First-principles data

r²SCAN run on monoclinic CaLu5Sc5SiO18 (100) (space group Cm, #8) finished: surface energy = 1.1 J/m2
r²SCAN run on 2H-Ge (10-12) finished: surface energy = 1.2 J/m2; vs measured: Ge (Fd-3m): surface energy 1.06 J/m² ({111} implied)
r²SCAN run on cubic CoNi7 (100) (space group Fm-3m, #225) finished: surface energy = 2.5 J/m2
r²SCAN run on tetragonal BaMg4Si2 (301) (space group P42/mnm, #136) finished: surface energy = 0.7 J/m2
r2SCAN+rVV10 run on orthorhombic Li2HgSn2F12 (001) (space group Cmm2, #35) (remark: may be polar) finished: surface energy = 0.4 J/m2
r²SCAN run on hexagonal YHf2 (11-22) (space group P6/mmm, #191) finished: surface energy = 1.6 J/m2
r²SCAN run on tetragonal CoPdPt2 (111) (space group P4/mmm, #123) finished: surface energy = 1.7 J/m2
r2SCAN+rVV10 run on triclinic LiBi4S7 (110) (space group P1, #1) finished: surface energy = 0.4 J/m2